A nearest-neighbor Ca_{Ga}–Li_{Ga} pair in β-Ga2O3 (charge -1, on the Ga site with 4 O at 1.84 to 1.87 Å and the Ga site with 6 O at 1.94 to 2.07 Å, atom: Ca with 7 O at 2.16 to 2.89 Å, part of the defect) was studied in HSE06 ΔSCF on r2SCAN geometries (remark: such values missed their lab check, which had only other elements), where its core-level Ca 2p binding-energy shift (relative to Ca on Ga's site at charge -1) equals 0.94 eV.